DFT results

ReSeTe₃W [P3m1] was studied in PBE+D3(BJ), where its energy of formation equals -0.02 eV/atom.